optB86b-vdW gives 4-layer WSe2 with AbA CaC AcA CaC stacking (sites lettered from the bottom, anions in capitals) (remark: not checked against measurements) a V_2 − V_1 (mean electrostatic potential at each layer's atoms, layers numbered from the bottom) of 57.5 mV, a V_3 − V_2 (mean electrostatic potential at each layer's atoms, layers numbered from the bottom) of 0.6 mV and a V_4 − V_3 (mean electrostatic potential at each layer's atoms, layers numbered from the bottom) of -8.8 mV. optB86b-vdW predicts that a 5-layer stack of BN in Ab Bc Ca Ab Ba stacking (sites lettered from the bottom, anions in capitals) (remark: not checked against measurements) has a V_2 − V_1 (mean electrostatic potential at each layer's atoms, layers numbered from the bottom) of 163.1 mV, a V_3 − V_2 (mean electrostatic potential at each layer's atoms, layers numbered from the bottom) of 147.1 mV, a V_4 − V_3 (mean electrostatic potential at each layer's atoms, layers numbered from the bottom) of 142.9 mV and a V_5 − V_4 (mean electrostatic potential at each layer's atoms, layers numbered from the bottom) of -19.2 mV. optB86b-vdW gives a stack of α-In2Se3-type Ga2Se3 (fourfold side down), α-In2Se3-type Ga2Se3 (fourfold side down) and α-In2Se3-type Ga2Se3 (fourfold side up) (bottom to top) in AbBcA BcCaB CbAaC stacking (sites lettered from the bottom, anions in capitals) (remark: not checked against measurements; rough, as the gap is nearly or fully closed) a V_2 − V_1 (mean electrostatic potential at each layer's atoms, layers numbered from the bottom) of -908.6 mV and a V_3 − V_2 (mean electrostatic potential at each layer's atoms, layers numbered from the bottom) of 69.7 mV. HSE06 on r2SCAN+rVV10 geometries predicts that WS2 (4 layers, stacked AbA BcB CaC AbA) (sites lettered from the bottom, anions in capitals) (remark: not checked against measurements) has a V_2 − V_1 (mean electrostatic potential at each layer's atoms, layers numbered from the bottom) of -41.8 mV, a V_3 − V_2 (mean electrostatic potential at each layer's atoms, layers numbered from the bottom) of -49.1 mV and a V_4 − V_3 (mean electrostatic potential at each layer's atoms, layers numbered from the bottom) of -54.1 mV. rev-vdW-DF2 predicts that a 3-layer stack of H-MoTe2 in AbA CaC AcA stacking (sites lettered from the bottom, anions in capitals) (remark: not checked against measurements) has a V_2 − V_1 (mean electrostatic potential at each layer's atoms, layers numbered from the bottom) of 64.1 mV and a V_3 − V_2 (mean electrostatic potential at each layer's atoms, layers numbered from the bottom) of -7.7 mV. rev-vdW-DF2 with spin-orbit coupling gives a 5-layer stack of GaS in AbbA CaaC AbbA CaaC AbbA stacking (sites lettered from the bottom, anions in capitals) (remark: not checked against measurements) a V_2 − V_1 (mean electrostatic potential at each layer's atoms, layers numbered from the bottom) of 22.6 mV, a V_3 − V_2 (mean electrostatic potential at each layer's atoms, layers numbered from the bottom) of -16.1 mV, a V_4 − V_3 (mean electrostatic potential at each layer's atoms, layers numbered from the bottom) of 16.1 mV and a V_5 − V_4 (mean electrostatic potential at each layer's atoms, layers numbered from the bottom) of -22.6 mV. optB86b-vdW gives a van der Waals stack of 3 InSe monolayers in AbbA-BccB-CaaC registry (sites lettered from the bottom, anions in capitals) (remark: not checked against measurements) a V_2 − V_1 (mean electrostatic potential at each layer's atoms, layers numbered from the bottom) of 8.8 mV and a V_3 − V_2 (mean electrostatic potential at each layer's atoms, layers numbered from the bottom) of -25.9 mV. LDA gives a 5-layer MoS2 film in the AbA/BcB/CaC/AbA/BcB configuration (sites lettered from the bottom, anions in capitals) (remark: not checked against measurements) a V_2 − V_1 (mean electrostatic potential at each layer's atoms, layers numbered from the bottom) of -68.8 mV, a V_3 − V_2 (mean electrostatic potential at each layer's atoms, layers numbered from the bottom) of -82.8 mV, a V_4 − V_3 (mean electrostatic potential at each layer's atoms, layers numbered from the bottom) of -82.3 mV and a V_5 − V_4 (mean electrostatic potential at each layer's atoms, layers numbered from the bottom) of -96.5 mV. rev-vdW-DF2 gives a 4-layer stack of WSi2N4 in AbBcBbA BcCaCcB AbBcBbA BcCaCcB stacking (sites lettered from the bottom, anions in capitals) (remark: not checked against measurements) a V_2 − V_1 (mean electrostatic potential at each layer's atoms, layers numbered from the bottom) of 137.2 mV, a V_3 − V_2 (mean electrostatic potential at each layer's atoms, layers numbered from the bottom) of -133.0 mV and a V_4 − V_3 (mean electrostatic potential at each layer's atoms, layers numbered from the bottom) of 132.3 mV. rev-vdW-DF2 with spin-orbit coupling predicts that 4-layer MoSe2 with AbA CaC AbA BcB stacking (sites lettered from the bottom, anions in capitals) (remark: not checked against measurements) has a V_2 − V_1 (mean electrostatic potential at each layer's atoms, layers numbered from the bottom) of 61.2 mV, a V_3 − V_2 (mean electrostatic potential at each layer's atoms, layers numbered from the bottom) of -52.7 mV and a V_4 − V_3 (mean electrostatic potential at each layer's atoms, layers numbered from the bottom) of -63.3 mV. HSE06 on r2SCAN+rVV10 geometries gives a 3-layer stack of GaSe in AbbA BccB CbbC stacking (sites lettered from the bottom, anions in capitals) (remark: not checked against measurements) a V_2 − V_1 (mean electrostatic potential at each layer's atoms, layers numbered from the bottom) of -8.2 mV and a V_3 − V_2 (mean electrostatic potential at each layer's atoms, layers numbered from the bottom) of -8.4 mV. optB86b-vdW gives a 3-layer stack of α-In2Se3 (fourfold side down) in AbBcA BcCaB CaAbC stacking (sites lettered from the bottom, anions in capitals) (remark: not checked against measurements; rough, as the gap is nearly or fully closed) a V_2 − V_1 (mean electrostatic potential at each layer's atoms, layers numbered from the bottom) of -661.1 mV and a V_3 − V_2 (mean electrostatic potential at each layer's atoms, layers numbered from the bottom) of -625.3 mV.